Ba<sub>2</sub>In<sub>4</sub>Ga<sub>3</sub>Ge (#115) by DFT (r2SCAN) => average Bader charge of Ba 1.26 e, average Bader charge of In -0.12 e, average Bader charge of Ga -0.46 e, average Bader charge of Ge -0.66 e
boussingaultite ((NH<sub>4</sub>)<sub>2</sub>Mg(SO<sub>4</sub>)<sub>2</sub>·6H<sub>2</sub>O) by r2SCAN+rVV10 => heat of formation -1.2 eV/atom
RbLa<sub>2</sub>C<sub>6</sub>O<sub>6</sub>N<sub>6</sub>Cl (#176) by r2SCAN shifted to the HSE06 gap => n<sub>∞</sub> 1.83, ε<sub>inf</sub> 3.35, RI at 589 nm 1.86, long-wavelength birefringence 0.249, birefringence Δn at 589 nm 0.269, ν<sub>d</sub> 37
NbNiAuAl (#99) by DFT (r2SCAN) => EFG tensor eigenvalue V<sub>zz</sub> for Nb 1.67 ×10²¹ V/m², asymmetry parameter η of the Nb EFG tensor 0.00, abs(C<sub>Q</sub>) for Nb 12.9 MHz, highest pure quadrupole resonance frequency of niobium 2.16 MHz, EFG tensor eigenvalue V<sub>zz</sub> for Ni 0.78 ×10²¹ V/m², asymmetry parameter η of the Ni EFG tensor 0.00
CuC<sub>6</sub>O<sub>6</sub>S<sub>2</sub>F<sub>4</sub>·6H<sub>2</sub>O (#2) by r2SCAN+rVV10 shifted to the HSE06 gap => n<sub>∞</sub> 1.57, ε<sub>inf</sub> 2.46, RI at 589 nm 1.58, long-wavelength birefringence 0.168, birefringence Δn at 589 nm 0.180, ν<sub>d</sub> 54
Ru<sub>2</sub>FeAl (#225) by DFT (r2SCAN) => total magnetic moment per atom 0.0 μ_B/atom
Mo2C (P-3m1) by DFT (r2SCAN) => volume-specific absorption cross-section σ<sub>abs</sub>/V of a small sphere in H₂O (400–700 nm) 11 μm²/μm³, volume-specific absorption cross-section σ<sub>abs</sub>/V of a small sphere in H₂O (700–1350 nm) 4.0 μm²/μm³
ordered Ba<sub>0.5</sub>Sr<sub>0.5</sub>NpO<sub>3</sub> (#65) by r2SCAN+U => Ba 5p orbital occupancy per atom 5.9, centre of gravity of the occupied Ba 5p states with respect to the top of the valence band -12.52 eV, Np 6d orbital occupancy per atom 1.5, centre of gravity of the occupied Np 6d states with respect to the top of the valence band -4.03 eV, Np 5f orbital occupancy per atom 3.8, centre of gravity of the occupied Np 5f states with respect to the top of the valence band -0.90 eV
platinum(IV) fluoride (#64) by r2SCAN+rVV10 => m*<sub>e</sub> (∥ layers) 1.7 mₑ, electron effective mass m<sub>n</sub>* (density of states) 2.3 mₑ, effective density of states at the conduction band edge at 300 K 8.6e+19 cm^-3, energy separation to the next conduction band 1.78 eV, m<sub>h</sub> 7.6 mₑ, effective hole mass in the layer plane 5.1 mₑ
Mg<sub>5</sub>TiIr<sub>6</sub> (#71) by DFT (r2SCAN) => elastic stiffness C44 106 GPa, elastic stiffness C55 68.6 GPa, elastic stiffness C66 106 GPa
Zr5CoRu4 (P4/mmm) by DFT (r2SCAN) => heat of formation -0.6 eV/atom
NbCr<sub>4</sub>Sn (#216) by DFT (r2SCAN) => density of states at the Fermi energy including spin-orbit interaction 0.55 per eV per atom
Cu2TiSn (P4/mmm) by DFT (r2SCAN) => absolute local spin moment on Ti including SOC 0.70 μB
C<sub>16</sub>H<sub>12</sub>FeO<sub>2</sub>Se (#2) by r2SCAN+rVV10 => Fe 3d orbital occupancy per atom 6.8, centre of gravity of the occupied Fe 3d states with respect to the top of the valence band -2.57 eV, H 1s orbital occupancy per atom 0.7, centre of gravity of the occupied H 1s states with respect to the top of the valence band -6.75 eV, C 2p orbital occupancy per atom 2.8, centre of gravity of the occupied C 2p states with respect to the top of the valence band -5.56 eV
Ba<sub>3</sub>Sr<sub>2</sub>Au<sub>4</sub> (#12) by DFT (r2SCAN) => imaginary dielectric function ε<sub>2</sub> (interband only) at 3 eV 0.58, imaginary dielectric function ε<sub>2</sub> (interband only) at 5 eV 5.4
Ti3MoGa (Cmcm) by DFT (r2SCAN) => mean interband ε″ (800–2500 nm) 49
SrPtGa<sub>4</sub> (#63) by DFT (r2SCAN) => average Bader charge of Sr 1.32 e, average Bader charge of Pt -1.48 e, average Bader charge of Ga 0.04 e
YRh2GaGe (I4mm) by DFT (r2SCAN) => average QTAIM atomic volume of Y 15.7 Å³, average QTAIM atomic volume of Rh 19.6 Å³, average QTAIM atomic volume of Ga 15.4 Å³, average QTAIM atomic volume of Ge 17.3 Å³
Ta<sub>4</sub>GaP (#124) by DFT (r2SCAN) (remark: metallic, and in good metals electrons carry most of the heat) => K/G 2.02, longitudinal sound velocity v<sub>L</sub> 5.05 km/s, transverse sound velocity 2.76 km/s, v<sub>m</sub> 3.08 km/s, Θ<sub>D</sub> 363 K, minimum phonon thermal conductivity 0.92 W/m·K
Ce<sub>6</sub>Mg<sub>23</sub>Si (#225) by DFT (r2SCAN) => volume-specific absorption cross-section σ<sub>abs</sub>/V of a small sphere in H₂O (400–700 nm) 16 μm²/μm³, volume-specific absorption cross-section σ<sub>abs</sub>/V of a small sphere in H₂O (700–1350 nm) 4.3 μm²/μm³
W<sub>2</sub>SiP (#99) by DFT (r2SCAN) => bare intraband plasma frequency ħω_p 5.11 eV, lowest principal unscreened plasma frequency 5.00 eV, energy of the lowest-lying plasmon 23.64 eV, solar energy absorption of an opaque layer 48 %, visible light transmission (VLT) through a 10 nm film 21 %, hyperbolic bandwidth 0.00 eV
LiCu2PSe4 (I-42m) by DFT (r2SCAN) => ab-plane hole mass 0.85 mₑ, hole eff. mass (c direction) 0.64 mₑ
ordered W<sub>0.75</sub>Mo<sub>0.25</sub>TeSe (#187) by r2SCAN+rVV10 => energy above the hull (EAH) 60 meV/atom, atomisation energy per atom 4.69 eV/atom, density 8.86 g cm⁻³, formation enthalpy with spin-orbit coupling -0.330 eV/atom
La<sub>4</sub>RuAu (#15) by DFT (r2SCAN) => elastic stiffness C46 2.0 GPa
Ru<sub>2</sub>VSi (#225) by DFT (r2SCAN) => K/G 1.84, longitudinal sound velocity v<sub>L</sub> 7.21 km/s, transverse sound velocity 4.05 km/s, v<sub>m</sub> 4.50 km/s, Θ<sub>D</sub> 573 K, minimum phonon thermal conductivity 1.6 W/m·K
NaTlCO<sub>3</sub> (#12) by DFT (r2SCAN) => shortest C–O distance 1.29 Å, shortest Na–O distance 2.33 Å, shortest Tl–O distance 2.61 Å
TaSbF<sub>10</sub> (#2) by r2SCAN+rVV10 => electron effective mass 1.40 mₑ
Ce<sub>2</sub>PoO<sub>2</sub> (#139) by DFT (r2SCAN) => saturation magnetization 0.21 T
zinc monoantimonide (#14) by r2SCAN+rVV10 => EFG tensor eigenvalue V<sub>zz</sub> for Zn 5.54 ×10²¹ V/m², asymmetry parameter η of the Zn EFG tensor 0.57, abs(C<sub>Q</sub>) for Zn 16.3 MHz, highest pure quadrupole resonance frequency of zinc 4.64 MHz, EFG tensor eigenvalue V<sub>zz</sub> for Sb 28.2 ×10²¹ V/m², asymmetry parameter η of the Sb EFG tensor 0.58
VFe<sub>2</sub>Co (#123) by DFT (r2SCAN) => reflectivity (450 nm) 55 %, reflectivity (550 nm) 53 %, reflectivity (633 nm) 52 %, reflectivity (650 nm) 52 %
K<sub>5</sub>AgBr<sub>6</sub> (#12) by r2SCAN+rVV10 => heat of formation -1.7 eV/atom
La3BiO6 (R-3) by DFT (r2SCAN) => electron effective mass m<sub>n</sub>* (density of states) 4.9 mₑ, effective density of states at the conduction band edge at 300 K 2.7e+20 cm^-3, energy separation to the next conduction band 0.30 eV, m<sub>h</sub> 3.3 mₑ, m*<sub>DOS</sub>,h 5.8 mₑ, effective valence band density of states (300 K) 3.5e+20 cm^-3